Simulation summary

Within r2SCAN meta-GGA, V3Cr3Si2 (R32) is found to have an Im ε_inter at ħω = 3 eV of 24 and an Im ε_inter at ħω = 5 eV of 8.9.
GaPd5Sc (P4/mmm, tetragonal) was studied in r2SCAN meta-GGA, where its Im ε_inter at ħω = 3 eV equals 16 and its Im ε_inter at ħω = 5 eV equals 6.9.
Sc2GeN (R-3m, rhombohedral) was studied in r2SCAN meta-GGA, where its Im ε_inter at ħω = 3 eV equals 12 and its Im ε_inter at ħω = 5 eV equals 7.6.
Within r2SCAN meta-GGA, SrCaCuGe3 (Fmmm) is found to have an Im ε_inter at ħω = 0.5 eV of 18, an Im ε_inter at ħω = 0.75 eV of 20, an Im ε_inter at ħω = 1 eV of 11, an Im ε_inter at ħω = 1.25 eV of 11, an Im ε_inter at ħω = 1.5 eV of 11 and an Im ε_inter at ħω = 2 eV of 19.
Within r2SCAN meta-GGA, IrNb2Ta (P42/mmc, tetragonal) is found to have an Im ε_inter at ħω = 0.5 eV of 75, an Im ε_inter at ħω = 0.75 eV of 71, an Im ε_inter at ħω = 1 eV of 61, an Im ε_inter at ħω = 1.25 eV of 42, an Im ε_inter at ħω = 1.5 eV of 42 and an Im ε_inter at ħω = 2 eV of 37.
Within r2SCAN meta-GGA, NiBaSi (Pnma, orthorhombic) is found to have an Im ε_inter at ħω = 3 eV of 7.8 and an Im ε_inter at ħω = 5 eV of 5.2.
Within r2SCAN meta-GGA, MoSc12C7 (R-3, rhombohedral) is found to have an Im ε_inter at ħω = 3 eV of 7.0 and an Im ε_inter at ħω = 5 eV of 8.0.
Within r2SCAN meta-GGA, AgVSb (P4/nmm, tetragonal) is found to have an Im ε_inter at ħω = 0.5 eV of 46, an Im ε_inter at ħω = 0.75 eV of 20, an Im ε_inter at ħω = 1 eV of 31, an Im ε_inter at ħω = 1.25 eV of 27, an Im ε_inter at ħω = 1.5 eV of 23 and an Im ε_inter at ħω = 2 eV of 16.
Sn2Pd9Ba3 (Immm, orthorhombic) was studied in r2SCAN meta-GGA, where its Im ε_inter at ħω = 0.5 eV equals 54, its Im ε_inter at ħω = 0.75 eV equals 44, its Im ε_inter at ħω = 1 eV equals 24, its Im ε_inter at ħω = 1.25 eV equals 22, its Im ε_inter at ħω = 1.5 eV equals 20 and its Im ε_inter at ħω = 2 eV equals 14.
Within r2SCAN meta-GGA, NbHf5 (P-62m, hexagonal) is found to have an Im ε_inter at ħω = 3 eV of 17 and an Im ε_inter at ħω = 5 eV of 7.5.
Sn2InPdBa (I4mm, tetragonal) was studied in r2SCAN meta-GGA, where its Im ε_inter at ħω = 0.5 eV equals 114, its Im ε_inter at ħω = 0.75 eV equals 78, its Im ε_inter at ħω = 1 eV equals 35, its Im ε_inter at ħω = 1.25 eV equals 21, its Im ε_inter at ħω = 1.5 eV equals 16 and its Im ε_inter at ħω = 2 eV equals 12.
Within r2SCAN+rVV10, Ge5AsTe4 (I4/mmm, tetragonal) is found to have an Im ε_inter at ħω = 3 eV of 13 and an Im ε_inter at ħω = 5 eV of 2.0.
Within r2SCAN+rVV10, BiHg2K2 (Immm, orthorhombic) is found to have an Im ε_inter at ħω = 3 eV of 9.4 and an Im ε_inter at ħω = 5 eV of 2.1.
Rh3B (Cmcm, orthorhombic) was studied in r2SCAN meta-GGA, where its Im ε_inter at ħω = 0.5 eV equals 153, its Im ε_inter at ħω = 0.75 eV equals 86, its Im ε_inter at ħω = 1 eV equals 62, its Im ε_inter at ħω = 1.25 eV equals 43, its Im ε_inter at ħω = 1.5 eV equals 31 and its Im ε_inter at ħω = 2 eV equals 26.
Within r2SCAN meta-GGA, SnOsPa (P-62m, hexagonal) is found to have an Im ε_inter at ħω = 0.5 eV of 24, an Im ε_inter at ħω = 0.75 eV of 21, an Im ε_inter at ħω = 1 eV of 26, an Im ε_inter at ħω = 1.25 eV of 27, an Im ε_inter at ħω = 1.5 eV of 23 and an Im ε_inter at ħω = 2 eV of 24.
Al3NiY (Pnma, orthorhombic) was studied in r2SCAN meta-GGA, where its Im ε_inter at ħω = 0.5 eV equals 58, its Im ε_inter at ħω = 0.75 eV equals 41, its Im ε_inter at ħω = 1 eV equals 29, its Im ε_inter at ħω = 1.25 eV equals 25, its Im ε_inter at ħω = 1.5 eV equals 22 and its Im ε_inter at ħω = 2 eV equals 18.